Calculations on Ge-doped InSb (F-43m, 4.5×10²⁰ cm⁻³, 3.12% of In sites substituted) (neutral dopants in a periodic supercell, lattice constants fixed at the undoped r2SCAN+rVV10 values, without SOC) with HSE06 on r2SCAN geometries (remark: this method missed its lab check) yield an absorption-edge blueshift of the pristine host in the rigid-band approximation (RBA) at equivalent electron doping of 1.046 eV, an optical effective mass for the same electron doping modeled by a rigid Fermi-level shift in the undoped host of 0.177 m0 and an unscreened free-carrier plasma energy from rigid filling of the undoped host's conduction bands to the same electron concentration of 1.87 eV.
With LAK on r2SCAN geometries, we obtain for Ge:V (Fd-3m, 3.12 at.% substitutional, N_V = 1.4×10²¹ cm⁻³) (neutral dopants in a periodic supercell, undoped r2SCAN lattice parameters, without SOC, CBM taken at L) (remark: the same calculation in HSE06 missed its lab check) a rigid-band blue shift of the absorption edge of the undoped host at the same hole density of 0.877 eV, a plasma effective mass of holes (undoped host, rigid bands, same carrier density) of 0.327 m0 and a bare plasma frequency ωp of the pristine host under rigid-band p-type doping to the same carrier density of 2.40 eV.